Compound  Symmetry  Method  Second-order elastic constant C44 [GPa]  Voigt-Reuss-Hill Poisson ratio ν_VRH
Tl3Ga3S3Te2Se  P31m  SevenNet-0+D3(BJ) (machine-learned potential)  4.11  0.391